{"formula": "pseudomorphic W on bare θ-TaN(0001), ending in Ta", "case": "2 monolayers", "xc": "r2SCAN+rVV10", "remark": "the slab's magnetism may be an artefact", "Φ [eV]": 4.68, "shortest bond from the contact layer to a substrate Ta atom [angstrom]": 2.75, "Bader charge per atom in the first layer [e]": -0.15, "magnitude of the topmost atomic layer's Hirshfeld magnetic moment per atom (spin only) [μ_B]": 0.00, "d-band center of the top layer relative to the Fermi level [eV]": 0.06}
{"formula": "(2×1)-reconstructed Si(100) carrying one Cl on every dimer atom", "case": "etch step (*Ge)2(*SiCl)SiCl + Cl(g) → (*Ge)2SiCl2 + *SiCl• (Cl• breaking the Si-Si dimer bond; Ge in place of two of the site's Si neighbours), 1.18 nm² cell", "xc": "RPBE//r2SCAN+rVV10", "remark": "r2SCAN+rVV10 missed its lab check on barriers; its electronic state is in doubt; other bonds change too; semilocal DFT tends to lower or remove radicals' barriers; the etchant has already bound at the start; the path was followed in a higher electronic state; the saddle covers only part of the step; the saddle may be that of another motion", "energy barrier for the back reaction [eV]": 0.20}
{"formula": "HF on chlorinated monoclinic HfO2(-111) with 2.3 terminal and 6.9 bridging Cl per nm²", "case": "coverage 0.76 per nm², reacted: split into F (on Hf) and H (on Cl), 1 F-H bond opened", "xc": "RPBE-D3//r2SCAN+rVV10", "remark": "not checked against measurements; other products may be lower", "reactive adsorption energy relative to the gas-phase molecule (negative = exothermic) [eV]": -0.63}
{"formula": "the gas-phase dissociative ionization e⁻ + GeH3(NHtBu) → GeH2(NHtBu)⁺ + H + 2 e⁻", "xc": "r2SCAN-D4//ωB97X-D3(BJ)", "remark": "not checked against measurements", "thermodynamic energy threshold E_thr at 0 K [eV]": 9.70}
{"formula": "beryllium–hafnium neutral-atom pair in isolation", "case": "lowest electronic state found, spin-unrestricted", "xc": "scalar-relativistic r2SCAN", "2M_S at R = 0.15 Å": 4, "2M_S at R = 0.2 Å": 4, "2M_S at R = 0.25 Å": 4, "2M_S at R = 0.3 Å": 2, "2M_S at R = 0.35 Å": 0.00, "2M_S at R = 0.4 Å": 0.00}
{"formula": "gaseous BeI", "case": "name: beryllium monoiodide", "xc": "binary-encounter-Bethe (BEB) theory on Hartree-Fock orbitals with an ωB97M-V threshold", "remark": "not checked against measurements", "σ_ion (total, electron impact, 70 eV) [Å²]": 7.48, "σ_ion (total, electron impact, 100 eV) [Å²]": 6.72, "σ_ion (total, electron impact, 200 eV) [Å²]": 4.77, "σ_ion (total, electron impact, 500 eV) [Å²]": 2.58, "σ_ion (total, electron impact, 1000 eV) [Å²]": 1.51}
{"formula": "antipolar orthorhombic (Pbca) HfO2 with Ni on 9.38% of the cation sites and compensating vacancies on 4.69% of the O sites", "case": "stress-free, one quasi-random Hf29Ni3O61 cell", "xc": "r2SCAN+rVV10", "remark": "an electronic state is unsure", "cell volume normalised by the number of cation sites [Å³]": 32.72, "net spin magnetic moment of the simulation cell, parallel initial spins [μ_B]": 6}
{"formula": "aluminium nitride", "sg": "P63mc", "case": "ordered alloy with Be substituting for 1 of 8 Al atoms, wurtzite structure, neutral Al7BeN8 cell of symmetry P3m1", "xc": "PBEsol", "mean lattice parameter ⟨a⟩ (host-cell basis) [angstrom]": 3.097, "mean c lattice constant per host cell [angstrom]": 4.901}
{"formula": "bare cobalt(0001)", "case": "reaction Ru(tmm)(CO)3 → C7H5O3Ru* + H* (by C-H scission; Ru(tmm)(CO)3 = tricarbonyl(trimethylenemethane)ruthenium) at a full inhibitor layer of 3-hexyne (bound by hexyne → C6H9* + ½ H2; 3.4 per nm²), 1.47 nm² cell", "xc": "rev-vdW-DF2//r2SCAN+rVV10", "remark": "not checked against measurements; the top may be a constrained point on the way into the layer", "apparent activation energy relative to the separated reactants [eV]": 2.13, "ETS(inhibited) − ETS(uninhibited), each at its best site [eV]": 4.31}
{"formula": "gas-phase reaction SiI3CH2CHCH2 → CH2CHCH2 + SiI3", "xc": "PBE0-D3(BJ)", "remark": "not checked against measurements", "reaction enthalpy ΔrH at T = 298 K [kJ mol⁻¹]": 269.1, "ΔrS(298 K, 1 bar) [J/(mol K)]": 173}
{"formula": "Si-N cleavage reaction in silicon nitride wet etching by aqueous NH2O⁻ (model cluster Si(NH2)2F-NHSiH3)", "case": "3 further explicit waters, etchant at 1 mol/L, associative path", "xc": "ωB97M-V/SMD//B3LYP-D4", "remark": "this method missed its lab check", "electronic energy of the reactant complex relative to the isolated reactants [kJ mol⁻¹]": -36.1, "ΔE‡_el (separated reactants → TS1, Si-O bond formation) [kJ mol⁻¹]": -17.8, "relative electronic energy of the first intermediate (adduct, separated reactants = 0) [kJ mol⁻¹]": -98.1, "electronic energy of TS2 (H transfer) relative to the separated reactants [kJ mol⁻¹]": -62.6, "electronic energy of the second reaction intermediate (adduct) measured from the reactants at infinite separation [kJ mol⁻¹]": -88.3, "electronic energy at the third saddle point (forming Si···O bond) with the separated reactants taken as zero [kJ mol⁻¹]": -34.8}
{"formula": "bare Ir(111)", "case": "butanethiol adsorbed, 1.02 nm² cell", "xc": "transition-state theory on rev-vdW-DF2//r2SCAN+rVV10", "remark": "this method missed its lab check on desorption", "Arrhenius E_des for intact molecular desorption at 250 °C [eV]": 1.58, "decadic logarithm of the molecular desorption rate constant in s⁻¹ at 150 °C": -0.8, "decadic logarithm of the molecular desorption rate constant in s⁻¹ at 250 °C": 2.9, "decadic logarithm of the molecular desorption rate constant in s⁻¹ at 350 °C": 5.3, "decadic logarithm of the molecular desorption rate constant in s⁻¹ at 450 °C": 7.0}